Formula, System, Functional, Remark, "Free-surface segregation energy from a substitutional site in bulk RuAl, solute on the Ti fracture surface (negative if bound) [eV]"
P substituting for Ru at the coincidence interface of RuAl(110) with Ti(0001), "one solute atom per 1.26 nm², matched at 10:18 surface cells, rotated by 5.3°, Ti strained by -2.2% and -4.2%", r2SCAN, "not checked against measurements; an idealized interface, with no sites tried inside the Ti; the conductor would break within itself first", -2.50